Simulation summary

1. Ti3MoNi2 (space group P4/mmm), (110) surface, 4.4 Å film: hybrid DFT (HSE06) WF 4.18 eV
2. MoW3S3Te5 (space group P1), neutral vacancy on the Te sublattice (site 3 of 5), 24-atom cell, chemical potentials of the pure elements: DFT (r2SCAN) (remark: doubtful: it includes the strain energy of another functional's geometry) energy of formation 2.28 eV
3. CrZn4 intermetallic, slab model of the (110) surface, approx. thickness: 13 Å, orientation: {210} (parent cubic basis), substitution: Cu for outermost Zn: PBEsol+DMFT largest long-lived d-shell local moment in the paramagnetic state 3.839 Bohr magnetons, maximum instantaneous local moment of a d shell 3.980 Bohr magnetons
4. SrIr2Si2 (space group I4/mmm), (100) surface, 8.2 Å film: DFT (r2SCAN) average nearest-neighbor distance 2.489 Å, slab thickness between the outermost nuclei 7.028 Å, minimum nearest-neighbour distance 2.270 Å
5. lead cadmium sulfide Pb2CdS3 (space group Immm): MGGAC (remark: doubtful) effective mass of electrons 0.28 mₑ
6. Ti2Ru3Ga intermetallic (space group P4/mmm): optPBE-vdW D(E) averaged from about 0.2 eV below to about 0.2 eV above E_F 0.391 states/eV per atom
7. Ta2Pd4Au3 intermetallic (space group C2/m), (001) surface plane, thickness t = 16.3 Å: hybrid DFT (HSE06) computed E_g 0.00 eV
8. ZrHf4S4Se6 (space group Cm), atomically thin sheet, 2-layer slab: r2SCAN+D3(BJ) electron affinity (EA) 5.11 eV
9. Mg2ZnGa9 intermetallic (space group P4/mmm), neutral H interstitial, 24-atom cell, chemical potentials of the pure elements: DFT (r2SCAN) energy of formation 0.65 eV
10. CoSn2 (space group I4/mcm): hybrid DFT (HSE06) D(E) averaged from about 0.4 eV below to about 0.4 eV above E_F 0.330 states/eV per atom
11. lanthanum yttrium copper silicide LaYCu2Si2, slab model of the (11-20) surface, ca. 8 Å thick, in the ordered crystal's own setting: hybrid DFT (HSE06) computed E_g 0.00 eV
12. (100) Sr2Ba2P2O surface (space group I4/mmm), thickness t = 4.8 Å: DFT (LDA) electron affinity (EA) 1.87 eV
13. W4Mn intermetallic (space group I4/m), (100) surface plane, thickness t = 10.3 Å: hybrid DFT (HSE06) net magnetic moment μ 0.62 μB per atom
14. Ca2ZnGa6 (space group C2/m), (110) surface, 5.0 Å film: DFT (r2SCAN) γ_surf 0.74 J/m^2
15. Zr3NbCu2 intermetallic (space group P4/mmm), Sc substitutional on Nb, on 1 of 4 sublattice sites: optB88-vdW (remark: doubtful: it includes the strain energy of another functional's geometry) substitution energy E_sub -0.01 eV
16. Au4InSn5 intermetallic (space group C2/m), Ag substitutional on Au (next to 2 In and 4 Sn), on 1 of 20 sublattice sites: hybrid DFT (HSE06) substitution energy E_sub 0.53 eV
17. W2S3Te (space group C2/m), sheet, 2 layers: HISS computed E_g 1.54 eV
18. Ba7SrPb2Te10 (space group Amm2): DFT-PBEsol hole effective mass (harmonic mean over directions) 0.410 mₑ
19. vanadium tungsten carbide VWC2 (space group Imm2): DFT (r2SCAN) computed E_g 0.00 eV
20. Zn3CdS2Te2 (space group Cm): hybrid DFT (HSE06) computed largest gap near E_F 0.948 eV, computed energy gap between occupied and unoccupied states 0.948 eV
21. Nb9Mo7 intermetallic (space group Pm-3m), W substitutional on Nb (next to 8 Nb), on 1 of 18 sublattice sites: vdW-DF3-opt1 D(E) averaged from about 0.4 eV below to about 0.4 eV above E_F 0.707 states/eV per atom
22. zirconium chromium aluminum carbide ZrCrAlC (space group P-6m2): BEEF-vdW net magnetic moment μ 0.35 μB per atom
23. rock-salt InSe (space group Fm-3m), Sc substituting for In, 12.5% Sc: TASK (remark: doubtful: the k-mesh, or the interpolation on it, may be too coarse) D(E) averaged from about 0.4 eV below to about 0.4 eV above E_F 0.356 states/eV per atom
24. (11-20) Al2In3P4Sb surface (space group R3m), thickness t = 6.2 Å: hybrid DFT (HSE06) γ_surf 0.71 J/m^2